Task: estimate the B3LYP-D4/C-PCM with no outer waters result for aqueous [Si(C2H3O2)2(OH)3]⁻ (trigonal bipyramidal, singlet, ligand bound by 2 carboxyl O; ligand, in any protonation state: acetate).
Answer: min. Si–O bond length (ligand carboxyl O) 1.841 angstrom, maximum bond length d(Si–O) to the ligand's carboxyl oxygen 1.879 angstrom, smallest Si–O bond length to a hydroxido ligand 1.656 angstrom and longest Si–O(hydroxo) distance 1.670 angstrom